DFT results

With hybrid DFT (HSE06), we obtain for HfPd2Ag (P4/mmm, #123) a frequency of the lowest Γ-point optical mode (negative values denote imaginary frequencies) of 37.23 1/cm.